Relaxed structures from a DFT study of these cases:
- H2 adsorbed on methylated amorphous SiO2 (a model of SiOCH), with 2.8 Si-CH3 and 1.4 OH per nm², carrying the product of O-H* + CoCp2 → O-Co(C5H5)* + CpH
- the reaction Co(C5H5)* + H2 → CoH* + CpH on methylated amorphous SiO2 (a model of SiOCH), with 2.8 Si-CH3 and 1.4 OH per nm², carrying the product of O-H* + CoCp2 → O-Co(C5H5)* + CpH
- the reaction Co(C5H5)* + H2 → CoH(C5H5)* + H* (with that H on an atom that held the fragment) on methylated amorphous SiO2 (a model of SiOCH), with 2.8 Si-CH3 and 1.4 OH per nm², carrying the product of O-H* + CoCp2 → O-Co(C5H5)* + CpH

They can include metastable forms and reference structures, such as a clean host or a free molecule. Learned potentials proposed many of the starting structures, and made any amorphous part.

A slab (C9CoH26O56Si29, net moment 1 μB), relaxed in r2SCAN+rVV10 with the first 34 atoms held:
121
Lattice="12.0481 0 0 -0.1842 12.0409 0 0 0 27.5" pbc="T T F"
H 6.495 8.504 6
H 1.397 2.37 6.221
H 5.891 4.253 6.189
H 11.44 11.547 6.236
O 0.269 11.59 6.618
O 0.771 2.226 6.933
O 8.161 3.645 7.092
H 10.634 4.226 7.212
Si 6.606 3.958 7.436
Si 6.571 8.685 7.449
Si 0.771 0.764 7.654
O 7.192 10.182 7.744
H 2.94 4.14 7.884
Si 9.444 3.98 8.027
O 5.941 2.668 8.148
O 7.549 7.546 8.092
O 5.076 8.57 8.086
O 2.237 0.405 8.21
O 6.488 5.182 8.481
O 9.145 0.083 8.704
O 11.695 0.874 8.784
O 9.067 5.368 8.81
O 3.884 10.753 8.875
O 9.703 2.679 8.951
Si 7.654 6.183 8.968
Si 7.948 10.878 9
Si 3.326 0.06 9.346
Si 10.2 1.178 9.301
Si 4.285 9.267 9.312
O 8.806 9.659 9.647
O 2.968 8.441 9.835
O 6.863 11.426 10.101
O 5.329 9.28 10.562
O 2.308 11.819 10.685
Si 3.018 4.301 9.33
O 3.013 5.896 9.471
O 4.472 1.165 9.663
Si 5.369 2.515 9.672
O 4.384 3.746 9.99
O 1.803 3.606 10.152
O 7.304 6.466 10.515
Si 2.848 7.025 10.584
O 6.533 2.628 10.817
O 10.324 1.084 10.902
Si 9.204 9.484 11.213
O 1.407 6.786 11.297
O 11.725 3.255 11.538
O 10.681 10.032 11.48
O 4.132 7.035 11.588
Si 1.293 3.318 11.663
O 9.022 7.968 11.717
Si 7.094 11.468 11.715
Si 10.464 2.325 11.934
O 9.041 3.156 11.865
Si 7.677 7.093 11.949
Si 4.972 8.402 11.918
Si 7.582 2.413 12.041
Si 2.002 0.295 12.128
O 7.934 0.847 12.06
O 8.17 10.346 12.095
O 1.971 1.933 12.214
O 0.312 11.844 12.331
O 6.41 7.964 12.517
O 1.676 4.57 12.656
O 5.863 11.273 12.747
Si 1.153 6.122 12.763
Si 11.423 10.621 12.79
O 3.983 9.252 12.872
O 8.003 5.961 13.029
O 0.284 9.371 13.277
O 2.739 11.624 13.257
O 10.757 1.821 13.42
O 11.697 6.123 13.377
O 7.086 2.757 13.547
O 1.925 7.177 13.747
H 9.23 3.885 13.759
O 10.391 11.248 13.875
Si 3.357 10.287 13.952
Si 1.13 8.493 14.341
Si 5.969 11.255 14.411
Si 10.359 0.707 14.548
O 9.183 4.293 14.634
Si 8.5 5.777 14.57
H 1.24 1.795 14.66
H 7.061 9.119 14.701
H 8.274 10.393 14.727
O 8.786 1.001 14.841
O 6.226 0.736 14.937
Si 7.403 1.858 14.915
Si 11.287 6.506 14.947
O 2.27 9.504 14.881
H 0.931 2.516 15.028
O 9.697 6.829 14.952
O 4.525 10.734 14.951
C 7.27 10.132 15.05
H 6.23 5.451 15.419
O 0.054 7.878 15.38
C 7.091 6.05 15.717
H 6.798 7.101 15.682
O 11.236 0.851 15.857
H 3.731 1.066 15.914
H 11.344 4.226 15.889
Co 0.902 1.415 16.145
H 0.845 5.073 16.089
C 11.806 5.186 16.119
H 7.238 10.134 16.143
C 7.25 2.769 16.501
H 6.336 3.361 16.541
C 2.927 1.139 16.631
H 8.103 3.411 16.703
H 7.345 5.809 16.75
H 2.093 11.071 16.869
H 2.787 3.351 16.996
C 2.17 0.069 17.14
H 11.536 5.466 17.14
C 2.423 2.358 17.214
H 7.188 2.014 17.288
C 1.171 0.62 18.007
C 1.368 2.033 18.09
H 0.389 0.063 18.499
H 0.767 2.729 18.653

A slab (C9CoH26O56Si29, net moment 1 μB), relaxed in r2SCAN+rVV10 with the first 34 atoms held:
121
Lattice="12.0481 0 0 -0.1842 12.0409 0 0 0 27.5" pbc="T T F"
H 6.495 8.504 6
H 1.397 2.37 6.221
H 5.891 4.253 6.189
H 11.44 11.547 6.236
O 0.269 11.59 6.618
O 0.771 2.226 6.933
O 8.161 3.645 7.092
H 10.634 4.226 7.212
Si 6.606 3.958 7.436
Si 6.571 8.685 7.449
Si 0.771 0.764 7.654
O 7.192 10.182 7.744
H 2.94 4.14 7.884
Si 9.444 3.98 8.027
O 5.941 2.668 8.148
O 7.549 7.546 8.092
O 5.076 8.57 8.086
O 2.237 0.405 8.21
O 6.488 5.182 8.481
O 9.145 0.083 8.704
O 11.695 0.874 8.784
O 9.067 5.368 8.81
O 3.884 10.753 8.875
O 9.703 2.679 8.951
Si 7.654 6.183 8.968
Si 7.948 10.878 9
Si 3.326 0.06 9.346
Si 10.2 1.178 9.301
Si 4.285 9.267 9.312
O 8.806 9.659 9.647
O 2.968 8.441 9.835
O 6.863 11.426 10.101
O 5.329 9.28 10.562
O 2.308 11.819 10.685
Si 3.015 4.298 9.331
O 3.011 5.894 9.463
O 4.472 1.165 9.663
Si 5.368 2.516 9.671
O 4.383 3.747 9.989
O 1.805 3.603 10.16
O 7.303 6.468 10.513
Si 2.85 7.021 10.577
O 6.535 2.635 10.81
O 10.319 1.081 10.903
Si 9.199 9.487 11.216
O 1.409 6.783 11.289
O 11.727 3.244 11.538
O 10.672 10.039 11.498
O 4.137 7.027 11.579
Si 1.295 3.309 11.671
O 9.02 7.97 11.719
Si 7.089 11.471 11.714
Si 10.463 2.32 11.937
O 9.042 3.155 11.868
Si 7.677 7.091 11.947
Si 4.974 8.394 11.913
Si 7.579 2.419 12.038
Si 2.003 0.295 12.13
O 7.923 0.851 12.059
O 8.167 10.35 12.098
O 1.982 1.931 12.224
O 0.309 11.85 12.324
O 6.412 7.962 12.517
O 1.669 4.568 12.66
O 5.857 11.269 12.742
Si 1.147 6.119 12.752
Si 11.424 10.632 12.799
O 3.984 9.237 12.869
O 7.998 5.953 13.021
O 0.294 9.386 13.282
O 2.734 11.602 13.252
O 10.754 1.821 13.425
O 11.685 6.138 13.353
O 7.07 2.768 13.539
O 1.921 7.167 13.741
H 9.238 3.884 13.772
Si 3.36 10.27 13.948
O 10.423 11.261 13.916
Si 1.133 8.483 14.333
Si 5.964 11.257 14.407
Si 10.339 0.729 14.565
O 9.177 4.298 14.642
Si 8.489 5.779 14.565
H 7.065 9.128 14.709
H 8.275 10.406 14.725
O 8.756 1.001 14.812
O 6.202 0.742 14.923
Si 7.378 1.865 14.905
Si 11.272 6.513 14.923
O 9.683 6.84 14.933
O 2.279 9.483 14.882
O 4.525 10.724 14.948
C 7.272 10.144 15.051
H 3.494 0.967 15.408
H 1.821 3.061 15.407
H 6.223 5.446 15.421
O 0.043 7.881 15.367
H 0.761 11.342 15.595
H 11.453 4.197 15.745
C 7.081 6.054 15.711
H 6.78 7.102 15.666
O 11.149 0.965 15.9
C 11.785 5.179 16.082
H 7.242 10.153 16.144
C 2.823 1.253 16.202
C 1.963 2.361 16.217
H 0.825 5.182 16.185
Co 0.81 0.617 16.43
H 0.504 11.098 16.388
C 7.231 2.769 16.494
H 6.31 3.349 16.544
H 8.08 3.417 16.692
H 7.337 5.825 16.746
H 11.363 5.364 17.073
H 7.183 2.009 17.279
C 2.62 0.531 17.427
C 1.233 2.343 17.455
H 0.456 3.037 17.733
H 2.923 11.643 17.685
C 1.679 1.234 18.223
H 1.323 0.943 19.198

A slab (C9CoH24O56Si29, net moment 3 μB), relaxed in r2SCAN+rVV10 with the first 34 atoms held:
119
Lattice="12.0481 0 0 -0.1842 12.0409 0 0 0 27.5" pbc="T T F"
H 6.495 8.504 6
H 1.397 2.37 6.221
H 5.891 4.253 6.189
H 11.44 11.547 6.236
O 0.269 11.59 6.618
O 0.771 2.226 6.933
O 8.161 3.645 7.092
H 10.634 4.226 7.212
Si 6.606 3.958 7.436
Si 6.571 8.685 7.449
Si 0.771 0.764 7.654
O 7.192 10.182 7.744
H 2.94 4.14 7.884
Si 9.444 3.98 8.027
O 5.941 2.668 8.148
O 7.549 7.546 8.092
O 5.076 8.57 8.086
O 2.237 0.405 8.21
O 6.488 5.182 8.481
O 9.145 0.083 8.704
O 11.695 0.874 8.784
O 9.067 5.368 8.81
O 3.884 10.753 8.875
O 9.703 2.679 8.951
Si 7.654 6.183 8.968
Si 7.948 10.878 9
Si 3.326 0.06 9.346
Si 10.2 1.178 9.301
Si 4.285 9.267 9.312
O 8.806 9.659 9.647
O 2.968 8.441 9.835
O 6.863 11.426 10.101
O 5.329 9.28 10.562
O 2.308 11.819 10.685
Si 3.019 4.3 9.333
O 3.009 5.895 9.472
O 4.471 1.166 9.663
Si 5.37 2.514 9.673
O 4.389 3.749 9.989
O 1.811 3.605 10.164
O 7.299 6.467 10.512
Si 2.848 7.025 10.584
O 6.532 2.622 10.823
O 10.324 1.085 10.902
Si 9.203 9.478 11.212
O 1.409 6.792 11.303
O 11.729 3.258 11.534
O 10.682 10.023 11.474
O 4.134 7.033 11.586
Si 1.297 3.319 11.675
O 9.019 7.963 11.717
Si 7.096 11.465 11.714
Si 10.466 2.331 11.927
O 9.042 3.157 11.857
Si 7.673 7.089 11.948
Si 4.971 8.401 11.918
Si 7.586 2.41 12.045
Si 1.999 0.297 12.127
O 7.936 0.843 12.069
O 8.174 10.344 12.095
O 1.974 1.934 12.226
O 0.307 11.847 12.322
O 6.41 7.965 12.517
O 1.672 4.576 12.666
O 5.864 11.262 12.741
Si 1.149 6.129 12.767
Si 11.428 10.618 12.779
O 3.98 9.245 12.874
O 7.988 5.949 13.022
O 0.296 9.377 13.267
O 2.734 11.613 13.251
O 10.759 1.829 13.414
O 11.687 6.137 13.37
O 7.104 2.753 13.556
H 9.247 3.889 13.782
O 1.918 7.177 13.761
O 10.392 11.246 13.865
Si 3.355 10.281 13.953
Si 1.127 8.5 14.345
Si 5.977 11.239 14.405
Si 10.375 0.706 14.529
O 9.189 4.31 14.649
Si 8.485 5.784 14.565
H 7.077 9.099 14.681
H 8.28 10.381 14.731
O 6.259 0.716 14.929
O 8.819 1.014 14.874
H 3.497 1.384 14.865
Si 7.418 1.853 14.925
Si 11.261 6.529 14.932
O 9.671 6.857 14.923
O 2.266 9.509 14.888
O 4.528 10.733 14.944
C 7.274 10.109 15.042
H 6.228 5.42 15.431
O 0.03 7.897 15.371
H 2.342 3.713 15.48
H 11.513 4.215 15.749
C 7.076 6.046 15.713
H 6.757 7.088 15.66
O 11.317 0.846 15.799
C 3.062 1.639 15.817
C 2.451 2.872 16.148
C 11.761 5.211 16.116
H 7.233 10.101 16.134
H 0.787 5.277 16.295
Co 0.895 1.329 16.384
C 7.233 2.763 16.506
H 6.29 3.309 16.543
H 8.055 3.443 16.707
H 7.339 5.83 16.749
C 2.971 0.784 16.941
H 3.144 11.807 16.983
H 11.259 5.354 17.076
H 7.204 2.008 17.297
C 1.987 2.79 17.493
C 2.31 1.492 17.983
H 1.482 3.57 18.042
H 2.096 1.116 18.972

A slab (C9CoH26O56Si29, net moment 1 μB), relaxed in r2SCAN+rVV10 with the first 34 atoms held:
121
Lattice="12.0481 0 0 -0.1842 12.0409 0 0 0 27.5" pbc="T T F"
H 6.495 8.504 6
H 1.397 2.37 6.221
H 5.891 4.253 6.189
H 11.44 11.547 6.236
O 0.269 11.59 6.618
O 0.771 2.226 6.933
O 8.161 3.645 7.092
H 10.634 4.226 7.212
Si 6.606 3.958 7.436
Si 6.571 8.685 7.449
Si 0.771 0.764 7.654
O 7.192 10.182 7.744
H 2.94 4.14 7.884
Si 9.444 3.98 8.027
O 5.941 2.668 8.148
O 7.549 7.546 8.092
O 5.076 8.57 8.086
O 2.237 0.405 8.21
O 6.488 5.182 8.481
O 9.145 0.083 8.704
O 11.695 0.874 8.784
O 9.067 5.368 8.81
O 3.884 10.753 8.875
O 9.703 2.679 8.951
Si 7.654 6.183 8.968
Si 7.948 10.878 9
Si 3.326 0.06 9.346
Si 10.2 1.178 9.301
Si 4.285 9.267 9.312
O 8.806 9.659 9.647
O 2.968 8.441 9.835
O 6.863 11.426 10.101
O 5.329 9.28 10.562
O 2.308 11.819 10.685
Si 3.011 4.299 9.333
O 2.998 5.894 9.466
O 4.474 1.165 9.659
Si 5.362 2.516 9.666
O 4.384 3.749 9.989
O 1.805 3.599 10.162
O 7.303 6.46 10.514
Si 2.847 7.023 10.581
O 6.539 2.627 10.8
O 10.317 1.09 10.906
Si 9.198 9.481 11.217
O 1.41 6.792 11.303
O 10.668 10.029 11.511
O 11.735 3.256 11.551
O 4.142 7.023 11.572
Si 1.309 3.309 11.68
O 9.016 7.965 11.718
Si 7.086 11.467 11.713
Si 10.467 2.341 11.922
O 9.039 3.159 11.869
Si 7.675 7.084 11.948
Si 4.973 8.392 11.917
Si 7.575 2.418 12.029
Si 2.003 0.288 12.137
O 7.923 0.849 12.078
O 8.169 10.352 12.099
O 1.981 1.925 12.22
O 0.301 11.837 12.279
O 6.414 7.957 12.516
O 1.683 4.573 12.659
O 5.853 11.259 12.733
Si 1.151 6.121 12.765
Si 11.445 10.623 12.797
O 3.991 9.217 12.889
O 7.998 5.943 13.021
O 2.764 11.572 13.207
O 0.283 9.376 13.302
O 10.744 1.835 13.425
O 11.687 6.12 13.365
O 7.056 2.781 13.524
H 9.236 3.893 13.784
O 1.912 7.168 13.76
O 10.403 11.265 13.902
Si 3.35 10.26 13.959
Si 1.128 8.486 14.364
Si 5.95 11.245 14.397
Si 10.274 0.71 14.473
Si 8.479 5.78 14.569
O 9.15 4.286 14.662
H 7.065 9.129 14.706
H 8.273 10.401 14.724
H 1.043 0.106 14.838
O 6.197 0.735 14.896
O 8.745 1.049 14.852
Si 7.328 1.888 14.893
Si 11.269 6.503 14.932
O 9.678 6.833 14.927
O 2.281 9.474 14.896
O 4.525 10.713 14.95
C 7.268 10.145 15.047
H 3.544 1.259 15.131
H 6.209 5.454 15.425
O 0.031 7.869 15.382
H 2.172 3.509 15.627
H 6.765 7.112 15.649
H 11.583 4.175 15.681
C 7.067 6.065 15.708
O 11.067 0.907 15.922
C 2.914 1.437 15.987
Co 0.968 0.958 16.055
C 11.756 5.166 16.101
H 7.231 10.153 16.14
C 2.195 2.633 16.258
H 0.766 5.26 16.353
C 7.144 2.782 16.483
H 6.196 3.322 16.517
H 10.594 1.442 16.566
H 7.954 3.473 16.696
H 7.319 5.853 16.748
H 11.189 5.251 17.031
C 2.689 0.509 17.067
H 2.927 11.561 17.145
H 7.103 2.023 17.268
C 1.476 2.426 17.469
H 0.802 3.132 17.934
C 1.8 1.13 17.975
H 1.401 0.688 18.876

A slab (C9CoH26O56Si29, net moment 1 μB), relaxed in r2SCAN+rVV10 with the first 34 atoms held:
121
Lattice="12.0481 0 0 -0.1842 12.0409 0 0 0 27.5" pbc="T T F"
H 6.495 8.504 6
H 1.397 2.37 6.221
H 5.891 4.253 6.189
H 11.44 11.547 6.236
O 0.269 11.59 6.618
O 0.771 2.226 6.933
O 8.161 3.645 7.092
H 10.634 4.226 7.212
Si 6.606 3.958 7.436
Si 6.571 8.685 7.449
Si 0.771 0.764 7.654
O 7.192 10.182 7.744
H 2.94 4.14 7.884
Si 9.444 3.98 8.027
O 5.941 2.668 8.148
O 7.549 7.546 8.092
O 5.076 8.57 8.086
O 2.237 0.405 8.21
O 6.488 5.182 8.481
O 9.145 0.083 8.704
O 11.695 0.874 8.784
O 9.067 5.368 8.81
O 3.884 10.753 8.875
O 9.703 2.679 8.951
Si 7.654 6.183 8.968
Si 7.948 10.878 9
Si 3.326 0.06 9.346
Si 10.2 1.178 9.301
Si 4.285 9.267 9.312
O 8.806 9.659 9.647
O 2.968 8.441 9.835
O 6.863 11.426 10.101
O 5.329 9.28 10.562
O 2.308 11.819 10.685
Si 3.018 4.301 9.33
O 3.013 5.896 9.471
O 4.472 1.165 9.663
Si 5.369 2.514 9.672
O 4.384 3.746 9.99
O 1.802 3.606 10.151
O 7.304 6.466 10.515
Si 2.847 7.025 10.584
O 6.533 2.628 10.817
O 10.324 1.084 10.902
Si 9.204 9.484 11.213
O 1.407 6.787 11.296
O 11.725 3.256 11.537
O 10.68 10.033 11.48
O 4.132 7.035 11.589
Si 1.293 3.319 11.662
O 9.022 7.968 11.717
Si 7.094 11.468 11.715
Si 10.464 2.326 11.934
O 9.041 3.156 11.865
Si 7.677 7.093 11.949
Si 4.971 8.402 11.918
Si 7.582 2.413 12.041
Si 2.002 0.296 12.128
O 7.934 0.847 12.06
O 8.169 10.345 12.096
O 1.971 1.934 12.213
O 0.312 11.844 12.332
O 6.41 7.964 12.517
O 1.675 4.571 12.655
O 5.863 11.273 12.746
Si 1.152 6.123 12.762
Si 11.423 10.621 12.79
O 3.983 9.253 12.871
O 8.002 5.961 13.029
O 0.283 9.372 13.277
O 2.74 11.624 13.257
O 10.759 1.823 13.42
O 11.696 6.124 13.377
O 7.086 2.756 13.548
O 1.925 7.178 13.747
H 9.231 3.886 13.762
O 10.391 11.249 13.875
Si 3.357 10.287 13.952
Si 1.13 8.494 14.341
Si 5.969 11.253 14.411
Si 10.361 0.709 14.548
O 9.181 4.294 14.636
Si 8.498 5.778 14.57
H 1.236 1.81 14.663
H 7.069 9.119 14.688
H 8.276 10.398 14.735
O 8.789 1.003 14.843
O 6.228 0.734 14.937
Si 7.404 1.857 14.916
Si 11.286 6.508 14.947
O 2.269 9.504 14.881
H 0.929 2.53 15.032
O 9.695 6.831 14.951
C 7.27 10.129 15.048
O 4.525 10.734 14.95
H 6.228 5.455 15.418
O 0.053 7.879 15.38
C 7.09 6.053 15.717
H 6.798 7.104 15.681
O 11.241 0.852 15.856
H 3.726 1.057 15.903
H 11.351 4.225 15.88
Co 0.903 1.426 16.148
H 0.842 5.084 16.105
C 11.802 5.187 16.12
H 7.23 10.121 16.14
C 7.247 2.77 16.501
H 6.333 3.363 16.537
C 2.926 1.138 16.625
H 8.099 3.411 16.705
H 7.343 5.812 16.75
H 2.084 11.074 16.877
H 2.806 3.351 16.988
C 2.167 0.073 17.144
H 11.515 5.46 17.139
C 2.435 2.362 17.207
H 7.181 2.015 17.289
C 1.176 0.633 18.012
C 1.38 2.046 18.086
H 0.393 0.082 18.509
H 0.785 2.748 18.648

A slab (C9CoH26O56Si29, net moment 1 μB), relaxed in r2SCAN+rVV10 with the first 34 atoms held:
121
Lattice="12.0481 0 0 -0.1842 12.0409 0 0 0 27.5" pbc="T T F"
H 6.495 8.504 6
H 1.397 2.37 6.221
H 5.891 4.253 6.189
H 11.44 11.547 6.236
O 0.269 11.59 6.618
O 0.771 2.226 6.933
O 8.161 3.645 7.092
H 10.634 4.226 7.212
Si 6.606 3.958 7.436
Si 6.571 8.685 7.449
Si 0.771 0.764 7.654
O 7.192 10.182 7.744
H 2.94 4.14 7.884
Si 9.444 3.98 8.027
O 5.941 2.668 8.148
O 7.549 7.546 8.092
O 5.076 8.57 8.086
O 2.237 0.405 8.21
O 6.488 5.182 8.481
O 9.145 0.083 8.704
O 11.695 0.874 8.784
O 9.067 5.368 8.81
O 3.884 10.753 8.875
O 9.703 2.679 8.951
Si 7.654 6.183 8.968
Si 7.948 10.878 9
Si 3.326 0.06 9.346
Si 10.2 1.178 9.301
Si 4.285 9.267 9.312
O 8.806 9.659 9.647
O 2.968 8.441 9.835
O 6.863 11.426 10.101
O 5.329 9.28 10.562
O 2.308 11.819 10.685
Si 3.015 4.298 9.331
O 3.01 5.894 9.463
O 4.472 1.165 9.663
Si 5.368 2.516 9.671
O 4.384 3.747 9.989
O 1.805 3.603 10.16
O 7.302 6.468 10.513
Si 2.85 7.021 10.577
O 6.535 2.635 10.81
O 10.319 1.082 10.903
Si 9.199 9.487 11.216
O 1.408 6.783 11.289
O 11.728 3.244 11.538
O 10.671 10.039 11.499
O 4.137 7.028 11.579
Si 1.295 3.309 11.671
O 9.02 7.97 11.718
Si 7.089 11.471 11.714
Si 10.463 2.321 11.937
O 9.042 3.156 11.866
Si 7.677 7.091 11.947
Si 4.975 8.394 11.913
Si 7.579 2.419 12.038
Si 2.002 0.295 12.13
O 7.923 0.852 12.059
O 8.166 10.35 12.099
O 1.982 1.931 12.224
O 0.308 11.851 12.324
O 6.412 7.962 12.517
O 1.669 4.568 12.66
O 5.856 11.27 12.742
Si 1.147 6.119 12.752
Si 11.424 10.633 12.8
O 3.985 9.237 12.87
O 7.997 5.952 13.021
O 0.295 9.388 13.283
O 2.733 11.601 13.252
O 10.753 1.823 13.425
O 11.685 6.137 13.354
O 7.07 2.769 13.539
O 1.921 7.168 13.741
H 9.241 3.885 13.773
Si 3.361 10.269 13.948
O 10.423 11.263 13.916
Si 1.133 8.484 14.333
Si 5.964 11.259 14.406
Si 10.339 0.731 14.565
O 9.176 4.299 14.643
Si 8.488 5.779 14.565
H 7.064 9.13 14.709
H 8.274 10.407 14.725
O 8.756 1.002 14.813
O 6.201 0.743 14.923
Si 7.378 1.866 14.905
Si 11.271 6.514 14.924
O 9.682 6.842 14.931
O 2.28 9.481 14.882
O 4.525 10.725 14.948
C 7.271 10.145 15.051
H 3.498 0.995 15.387
H 1.822 3.087 15.409
H 6.222 5.449 15.42
O 0.043 7.881 15.367
H 0.774 11.376 15.549
C 7.081 6.055 15.711
H 6.782 7.104 15.669
H 11.451 4.2 15.751
O 11.15 0.97 15.9
C 11.782 5.183 16.086
H 7.242 10.155 16.143
C 2.829 1.273 16.185
C 1.966 2.379 16.211
H 0.821 5.186 16.193
H 0.532 11.112 16.341
Co 0.819 0.63 16.41
C 7.231 2.77 16.494
H 6.309 3.35 16.544
H 8.079 3.419 16.692
H 7.337 5.823 16.745
H 11.357 5.37 17.075
H 7.184 2.01 17.279
C 2.631 0.54 17.405
C 1.237 2.347 17.45
H 0.459 3.037 17.735
H 2.937 11.651 17.652
C 1.688 1.233 18.208
H 1.333 0.93 19.18

A slab (C9CoH24O56Si29, net moment 3 μB), relaxed in r2SCAN+rVV10 with the first 34 atoms held:
119
Lattice="12.0481 0 0 -0.1842 12.0409 0 0 0 27.5" pbc="T T F"
H 6.495 8.504 6
H 1.397 2.37 6.221
H 5.891 4.253 6.189
H 11.44 11.547 6.236
O 0.269 11.59 6.618
O 0.771 2.226 6.933
O 8.161 3.645 7.092
H 10.634 4.226 7.212
Si 6.606 3.958 7.436
Si 6.571 8.685 7.449
Si 0.771 0.764 7.654
O 7.192 10.182 7.744
H 2.94 4.14 7.884
Si 9.444 3.98 8.027
O 5.941 2.668 8.148
O 7.549 7.546 8.092
O 5.076 8.57 8.086
O 2.237 0.405 8.21
O 6.488 5.182 8.481
O 9.145 0.083 8.704
O 11.695 0.874 8.784
O 9.067 5.368 8.81
O 3.884 10.753 8.875
O 9.703 2.679 8.951
Si 7.654 6.183 8.968
Si 7.948 10.878 9
Si 3.326 0.06 9.346
Si 10.2 1.178 9.301
Si 4.285 9.267 9.312
O 8.806 9.659 9.647
O 2.968 8.441 9.835
O 6.863 11.426 10.101
O 5.329 9.28 10.562
O 2.308 11.819 10.685
Si 3.02 4.3 9.333
O 3.009 5.895 9.472
O 4.471 1.166 9.663
Si 5.371 2.514 9.673
O 4.39 3.749 9.989
O 1.812 3.605 10.164
O 7.299 6.466 10.512
Si 2.848 7.025 10.585
O 6.531 2.62 10.825
O 10.325 1.085 10.902
Si 9.204 9.478 11.211
O 1.41 6.792 11.303
O 11.729 3.259 11.533
O 10.682 10.023 11.472
O 4.134 7.034 11.587
Si 1.296 3.32 11.675
O 9.02 7.962 11.717
Si 7.097 11.465 11.714
Si 10.466 2.333 11.925
O 9.041 3.158 11.854
Si 7.673 7.089 11.948
Si 4.972 8.401 11.918
Si 7.587 2.41 12.045
Si 1.999 0.298 12.127
O 7.938 0.842 12.07
O 8.174 10.343 12.094
O 1.973 1.934 12.226
O 0.307 11.848 12.322
O 6.41 7.964 12.517
O 1.672 4.577 12.666
O 5.864 11.264 12.742
Si 1.149 6.129 12.768
Si 11.426 10.618 12.777
O 3.982 9.245 12.875
O 7.989 5.949 13.022
O 0.295 9.378 13.267
O 2.733 11.613 13.25
O 10.756 1.832 13.412
O 11.688 6.137 13.371
O 7.11 2.752 13.558
H 9.25 3.889 13.785
O 1.919 7.179 13.76
O 10.389 11.246 13.861
Si 3.356 10.282 13.953
Si 1.126 8.501 14.345
Si 5.978 11.239 14.406
Si 10.38 0.707 14.529
Si 8.486 5.785 14.566
O 9.191 4.311 14.651
H 7.077 9.098 14.679
H 8.28 10.38 14.731
O 6.265 0.715 14.93
O 8.826 1.016 14.883
H 3.502 1.384 14.875
Si 7.423 1.852 14.928
Si 11.261 6.53 14.933
O 9.671 6.859 14.923
O 2.266 9.51 14.888
O 4.527 10.737 14.945
C 7.274 10.107 15.042
H 6.229 5.42 15.431
O 0.03 7.9 15.37
H 2.343 3.728 15.469
C 7.076 6.046 15.713
H 6.757 7.089 15.66
O 11.338 0.843 15.787
C 3.043 1.642 15.815
H 11.519 4.217 15.758
C 2.448 2.89 16.143
C 11.762 5.215 16.12
H 7.233 10.098 16.134
Co 0.97 1.282 16.251
H 0.788 5.286 16.3
C 7.234 2.764 16.508
H 6.29 3.308 16.542
H 8.055 3.446 16.709
H 7.339 5.832 16.749
C 2.957 0.802 16.964
H 3.137 11.829 17.029
H 11.259 5.361 17.079
H 7.205 2.01 17.299
C 2.006 2.826 17.49
C 2.318 1.54 17.995
H 1.475 3.6 18.022
H 2.077 1.172 18.981

A slab (C4CoH20O56Si29, net moment 3 μB), relaxed in r2SCAN+rVV10 with the first 34 atoms held:
110
Lattice="12.0481 0 0 -0.1842 12.0409 0 0 0 27.5" pbc="T T F"
H 6.495 8.504 6
H 1.397 2.37 6.221
H 5.891 4.253 6.189
H 11.44 11.547 6.236
O 0.269 11.59 6.618
O 0.771 2.226 6.933
O 8.161 3.645 7.092
H 10.634 4.226 7.212
Si 6.606 3.958 7.436
Si 6.571 8.685 7.449
Si 0.771 0.764 7.654
O 7.192 10.182 7.744
H 2.94 4.14 7.884
Si 9.444 3.98 8.027
O 5.941 2.668 8.148
O 7.549 7.546 8.092
O 5.076 8.57 8.086
O 2.237 0.405 8.21
O 6.488 5.182 8.481
O 9.145 0.083 8.704
O 11.695 0.874 8.784
O 9.067 5.368 8.81
O 3.884 10.753 8.875
O 9.703 2.679 8.951
Si 7.654 6.183 8.968
Si 7.948 10.878 9
Si 3.326 0.06 9.346
Si 10.2 1.178 9.301
Si 4.285 9.267 9.312
O 8.806 9.659 9.647
O 2.968 8.441 9.835
O 6.863 11.426 10.101
O 5.329 9.28 10.562
O 2.308 11.819 10.685
Si 3.019 4.298 9.331
O 3.013 5.893 9.472
O 4.471 1.164 9.663
Si 5.369 2.513 9.673
O 4.388 3.746 9.99
O 1.807 3.597 10.152
O 7.305 6.462 10.517
Si 2.848 7.025 10.582
O 6.531 2.616 10.822
O 10.328 1.088 10.902
Si 9.203 9.476 11.209
O 1.406 6.796 11.292
O 11.724 3.27 11.532
O 10.685 10.018 11.463
O 4.132 7.036 11.588
Si 1.294 3.323 11.666
O 9.019 7.963 11.717
Si 7.097 11.464 11.715
Si 10.465 2.339 11.919
O 9.037 3.158 11.857
Si 4.968 8.404 11.919
Si 7.583 2.405 12.044
Si 7.673 7.09 11.953
Si 1.999 0.298 12.127
O 7.944 0.84 12.068
O 8.177 10.344 12.094
O 1.954 1.931 12.218
O 0.311 11.831 12.334
O 6.407 7.965 12.517
O 1.683 4.579 12.645
O 5.867 11.267 12.745
Si 1.158 6.128 12.757
Si 11.424 10.602 12.773
O 3.973 9.258 12.865
O 8.001 5.965 13.039
O 0.27 9.359 13.287
O 2.723 11.631 13.273
O 10.758 1.824 13.405
O 11.7 6.134 13.363
O 7.102 2.745 13.555
H 9.212 3.887 13.748
O 1.933 7.183 13.741
O 10.377 11.236 13.849
Si 3.355 10.289 13.954
Si 1.131 8.486 14.348
Si 5.975 11.241 14.411
Si 10.357 0.696 14.501
O 9.178 4.284 14.628
Si 8.504 5.774 14.58
H 7.068 9.098 14.678
H 8.277 10.373 14.731
O 6.265 0.714 14.941
O 8.822 1.017 14.886
Si 7.414 1.856 14.931
Si 11.303 6.485 14.944
O 2.255 9.52 14.881
O 4.528 10.728 14.946
O 9.712 6.811 14.962
C 7.27 10.106 15.042
H 6.237 5.452 15.441
O 0.063 7.859 15.388
C 7.101 6.05 15.732
H 6.81 7.102 15.696
O 11.342 0.822 15.761
H 11.402 4.177 15.777
Co 1.043 1.053 15.985
H 0.883 5.04 16.039
H 2.253 1.997 16.093
C 11.842 5.131 16.065
H 7.229 10.094 16.134
C 7.246 2.77 16.51
H 6.32 3.343 16.545
H 8.086 3.428 16.712
H 7.36 5.813 16.764
H 11.556 5.348 17.097
H 7.195 2.017 17.3
